With r2SCAN on HSE06 geometries, we obtain for the vacancy-Si pair (V_{N}–Si_{Al}) in wurtzite aluminum nitride (P6₃mc) (charge +1, spin 1/2, about Cs symmetry, nucleus: N with 4 Al at 1.88 to 1.90 Å, 4.88 Å from the atom with the most spin, mean of 2 alike) (remark: in a test radical the isotropic part was over 25% off the all-electron value) an isotropic ¹⁴N hfcc of 15.2 MHz and an axial part b of the ¹⁴N hyperfine interaction (A∥ = a_iso + 2b) of 2.01 MHz.